SbInO3 (space group #62); MS-PBEl; computed smallest direct gap: 2.126 eV
COSe (space group #160), +3% (10-10) biaxial strain; HSE06+D3; computed smallest direct gap: 5.573 eV; energy relative to the unstrained cell: 1.094 meV/atom; mean in-plane stress, positive in tension: 0.298 GPa
PdSnSe4 (space group C2/m), started as P-1; PBE0; computed smallest direct gap: 1.423 eV
Cu2CaSiSSe3 (space group #8); TPSS; computed smallest direct gap: 1.553 eV
rock-salt ZnO (space group Fm-3m), +0.75% uniaxial strain along [001]; sX-LDA; computed smallest direct gap: 3.753 eV; vs lab value: unstrained ZnO (wurtzite, P63mc): band gap = 3.2 eV
ZnPb2S2Se (space group #5); HSE06@PBE; computed smallest direct gap: 1.305 eV
1T-Lu2CCl2; LDA; computed smallest direct gap: 0.770 eV
ZnSiBiSb (space group #24); HSE; computed smallest direct gap: 0.407 eV; hole mass (harmonic mean over directions): 0.061 m_e